Computed values

crystal	symmetry	case	method	median phonon mean free path for heat conduction [nm]	median phonon group velocity (heat-carrying modes) [km s⁻¹]	thermal-conductivity-weighted median phonon lifetime [ps]
trigonal MnO6SeSr	P312	600 K	r2SCAN+U	13	3.1	4.5